crystal; system; method; remark; result
an extra K atom in amorphous Ru50Ta50; relaxed from the largest voids, mean over sites; RPBE on r2SCAN geometries; "the same calculation in r2SCAN missed its lab check; a learned potential made the glass; single hops understate the barrier to diffusion"; lowest single-hop migration barrier 1.27 eV
amorphous MoN with one added Cu atom; inserted into the largest voids, then relaxed, average over sites; RPBE on r2SCAN geometries; "the same calculation in r2SCAN missed its lab check; a learned potential made the glass; some hops end in hardly any well; single hops understate the barrier to diffusion"; "lowest single-hop migration barrier 0.83 eV; solution energy at the easiest hop's saddle against bulk Cu 1.94 eV"
amorphous TaB2 with one added Rh atom; inserted into the largest voids, then relaxed, average over sites; r2SCAN; "this method missed its lab check; a learned potential made the glass; other atoms move most in some hops; single hops understate the barrier to diffusion"; "lowest single-hop migration barrier 1.88 eV; solution energy at the easiest hop's saddle against bulk Rh 1.83 eV"
amorphous Ta4N with one added W atom; inserted into the largest voids, then relaxed, average over sites; RPBE on r2SCAN geometries; "the same calculation in r2SCAN missed its lab check; a learned potential made the glass; single hops understate the barrier to diffusion"; "lowest single-hop migration barrier 2.13 eV; solution energy at the easiest hop's saddle against bulk W 2.85 eV"